First-principles data

Li2CaSiO4 [I-42m] / r²SCAN+rVV10 / calculated energy band gap 6.20 eV